## NbV2 (P63/mmc), (10-10) surface, 13.1 Å film
WC results
remark: doubtful: it includes the strain energy of another functional's geometry
surface energy per unit area: 2.93 J m⁻²

## CaO$_{6}$PdSe (No. 149), (11$\bar{2}$0) face, 10.0 Å slab
HISS results
remark: doubtful: it includes the strain energy of another functional's geometry
surface energy per unit area: 1.45 J m⁻²

## AsIn$_{2}$Sb (No. 26), (1 1 0) face, 15.4 Å slab
HSE06 results
remark: doubtful: it includes the strain energy of another functional's geometry
surface energy per unit area: 0.38 J m⁻²

## intermetallic PtAg$_{8}$ (No. 139), (0 0 1) face, 6.0 Å slab
r²SCAN results
surface energy per unit area: 1.13 J m⁻²

## intermetallic Co$_{4}$Zn (No. 87), (1 0 1) face, 8.9 Å slab
LDA results
remark: doubtful: it includes the strain energy of another functional's geometry
surface energy per unit area: 3.45 J m⁻²

## titanium aluminum nitride (TiAlN$_{2}$) (No. 166), (11$\bar{2}$0) face, 5.8 Å slab
MACE-MPA-0 (machine-learned potential) results
surface energy per unit area: 2.21 J m⁻²

## Ba5Ag (P4/mmm), (110) surface, 8.8 Å film
r²SCAN results
surface energy per unit area: 0.34 J m⁻²

## intermetallic TiCu$_{2}$Ga (No. 225), (1 1 0) face, 4.2 Å slab
r²SCAN+D3(BJ)-ATM results
surface energy per unit area: 1.94 J m⁻²

## AlBAs2 (R3m), (11-20) surface, 5.5 Å film
HISS results
remark: doubtful: it includes the strain energy of another functional's geometry
surface energy per unit area: 0.86 J m⁻²

## calcium gold bismuth selenide (CaAuBiSe$_{3}$) (No. 11), (0 1 0) face, 8.1 Å slab
r²SCAN results
remark: doubtful: it includes the strain energy of another functional's geometry
surface energy per unit area: 0.42 J m⁻²

## pyrite-type platinum dioxide, (0 0 1) face, 12.3 Å slab
r²SCAN results
surface energy per unit area: 1.79 J m⁻²

## intermetallic BaRh$_{2}$In (No. 194), (10$\bar{1}$0) face, 4.0 Å slab
HISS results
remark: doubtful: it includes the strain energy of another functional's geometry
surface energy per unit area: 1.17 J m⁻²